First-principles data

Crystal & Symmetry & System & Theory & Mean surface excess energy per unit area [J/m^2] & Mean direction-averaged surface stress (tensile positive) [N/m] \\
\hline
Al$_4$Mo & Cm & (010) surface, outermost layer Al, subsurface 2 Al and, on the other side, outermost layer Mo, subsurface Al & r2SCAN & 1.60 & 1.6 \\